Within ωB97M-V/SMD//B3LYP-D4, the aqueous oxidation of the Si-Si bond of SiF-Si at a corner of a ten-atom cage cut from silicon and capped with H, as on a (111) face (a cluster model of silicon) by ClO⁻ (3 further explicit waters, etchant at 1 mol/L, multistep oxidation) (remark: this method missed its lab check; the vibrations don't confirm a saddle) is found to have an electronic energy change from the separated reactants to the first transition state (forming the Si-O bond) of -26.6 kJ/mol.